DFT results

| Crystal | Symmetry | Theory | Energy relative to the ordered Immm structure [meV atom⁻¹] |
|---|---|---|---|
| Ge3SiO8 | Pmm2, no. 25 | r2SCAN+rVV10 | 4.063 |